{"formula": "Rh3Cu7(110) slab", "sg": "C2/m, No. 12", "case": "film thickness 14.1 Å", "xc": "r2SCAN", "density of states within about 0.2 eV of the Fermi level [states/eV per atom]": 0.941}
{"formula": "LaIrNi2(11-20) slab", "sg": "R3m, No. 160", "case": "film thickness 8.4 Å", "xc": "HISS+SOC", "density of states within about 0.2 eV of the Fermi level [states/eV per atom]": 0.323}
{"formula": "V3Ru4Zn(11-20) slab", "sg": "R-3m, No. 166", "case": "film thickness 4.2 Å", "xc": "r2SCAN", "density of states within about 0.2 eV of the Fermi level [states/eV per atom]": 0.909}
{"formula": "SrPtCuAl5(010) slab", "sg": "Imm2, No. 44", "case": "film thickness 18.2 Å", "xc": "BEEF-vdW", "density of states within about 0.2 eV of the Fermi level [states/eV per atom]": 0.309}
{"formula": "Y2Ga2Se(11-20) slab", "sg": "R-3m, No. 166", "case": "film thickness 8.2 Å", "xc": "r2SCAN-L", "density of states within about 0.2 eV of the Fermi level [states/eV per atom]": 0.493}
{"formula": "Rh3In4", "sg": "R-3m, No. 166", "xc": "HSE12s", "density of states within about 0.2 eV of the Fermi level [states/eV per atom]": 0.399}
{"formula": "AuAl", "sg": "P4/nmm", "case": "(001) surface, 10.5 Å film", "xc": "HSE06", "remark": "doubtful", "density of states within about 0.2 eV of the Fermi level [states/eV per atom]": 0.187}
{"formula": "Mg5Zn4Al4(101) slab", "sg": "I4/m, No. 87", "case": "film thickness 3.8 Å", "xc": "PBEsol", "remark": "doubtful", "density of states within about 0.2 eV of the Fermi level [states/eV per atom]": 0.551}
{"formula": "ScPdSi(001) slab", "sg": "Pnma, No. 62", "case": "film thickness 14.9 Å", "xc": "r2SCAN", "density of states within about 0.2 eV of the Fermi level [states/eV per atom]": 0.666}
{"formula": "Ta5Ru(110) slab", "sg": "P4/mmm, No. 123", "case": "film thickness 11.3 Å", "xc": "r2SCAN+SOC", "density of states within about 0.2 eV of the Fermi level [states/eV per atom]": 0.902}
{"formula": "Pt2GeBi(010) slab", "sg": "Pbcm, No. 57", "case": "film thickness 10.9 Å", "xc": "PBEsol", "density of states within about 0.2 eV of the Fermi level [states/eV per atom]": 0.489}
{"formula": "SbSe2", "sg": "P-3m1", "case": "sheet, 1 layer", "xc": "r2SCAN+rVV10", "density of states within about 0.2 eV of the Fermi level [states/eV per atom]": 0.648}
{"formula": "Ag2Al(010) slab", "sg": "Cm, No. 8", "case": "film thickness 7.3 Å", "xc": "PBEsol", "remark": "doubtful", "density of states within about 0.2 eV of the Fermi level [states/eV per atom]": 0.295}
{"formula": "Sr2Ag2Ge(010) slab", "sg": "C2/c, No. 15", "case": "film thickness 6.0 Å", "xc": "SOGGA", "density of states within about 0.2 eV of the Fermi level [states/eV per atom]": 0.712}
{"formula": "Fe5Co6Al", "case": "(001) film, about 12 Å thick ({110} on the underlying cubic axes), with Ni for the outermost Co", "xc": "r2SCAN", "density of states within about 0.2 eV of the Fermi level [states/eV per atom]": 0.342, "spin polarisation near the Fermi level [%]": -4.32, "largest spin moment on one atom [μB]": 3.292}
{"formula": "Mg3YZn3(0001) slab", "sg": "P63/m, No. 176", "case": "film thickness 6.8 Å", "xc": "N12-SX", "density of states within about 0.2 eV of the Fermi level [states/eV per atom]": 0.424}
{"formula": "Ba4SbS2(010) slab", "sg": "Cmcm, No. 63", "case": "film thickness 14.6 Å", "xc": "r2SCAN", "density of states within about 0.2 eV of the Fermi level [states/eV per atom]": 0.570}
{"formula": "BaMgCu", "sg": "P4/nmm, No. 129", "xc": "HSE06", "density of states within about 0.2 eV of the Fermi level [states/eV per atom]": 0.618}
{"formula": "RbCuTe3(001) slab", "sg": "C2/c, No. 15", "case": "film thickness 11.5 Å", "xc": "PBEsol", "density of states within about 0.2 eV of the Fermi level [states/eV per atom]": 0.484}
{"formula": "ZrIr2Zn", "sg": "Fm-3m, No. 225", "xc": "r2SCAN+SOC", "density of states within about 0.2 eV of the Fermi level [states/eV per atom]": 0.102}
{"formula": "TiPdNiGa", "sg": "F-43m", "case": "(110) surface, 6.4 Å film", "xc": "MVS", "density of states within about 0.2 eV of the Fermi level [states/eV per atom]": 0.627}
{"formula": "La2Pd6Sn", "sg": "P-3m1", "case": "(10-11) surface, 3.9 Å film", "xc": "HSE06", "density of states within about 0.2 eV of the Fermi level [states/eV per atom]": 0.329}
{"formula": "tetragonal chromium monoboride(100) slab", "sg": "I41/amd, No. 141", "case": "film thickness 5.8 Å", "xc": "PBEsol", "density of states within about 0.2 eV of the Fermi level [states/eV per atom]": 0.745, "spin polarisation near the Fermi level [%]": 9.02, "largest spin moment on one atom [μB]": 1.351}
{"formula": "EuAl2Ge2(11-20) slab", "sg": "P-3m1, No. 164", "case": "film thickness 6.3 Å", "xc": "r2SCAN", "density of states within about 0.2 eV of the Fermi level [states/eV per atom]": 0.589, "spin polarisation near the Fermi level [%]": 89.37, "largest spin moment on one atom [μB]": 6.913}